DFT results

Compound & Symmetry & Method & Average DOS within approximately ±0.2 eV of the Fermi level [states/eV per atom] & Average Fermi velocity [10⁵ m/s] \\
\hline
metallic silver & R-3m, rhombohedral & rev-vdW-DF2 & 0.276 & 13.52 \\